Within HSE12, InAl3AsP3 (R3m) is found to have a calculated smallest direct gap of 2.949 eV.
Sc2Se3 (scandium sesquiselenide) (R-3) was studied in r2SCAN meta-GGA, where its lowest optical phonon at the zone centre (negative if imaginary) equals 97.65 cm⁻¹, its mean lattice thermal conductivity at 300 K equals 4.271 W/(m K), its lattice thermal conductivity across the c axis at 300 K equals 4.731 W/(m K), its lattice thermal conductivity along the c axis at 300 K equals 3.351 W/(m K) and its mean lattice thermal conductivity at 300 K with a single isotope of each element equals 4.330 W/(m K).
TiB3N4 (Pm) was studied in PET-MAD-S 1.6 (machine-learned potential), where its formation energy equals -1.10 eV/atom.
La3ZnGa2 (P4/mmm) was studied in HSE06 hybrid DFT, where its bulk modulus equals 52 GPa.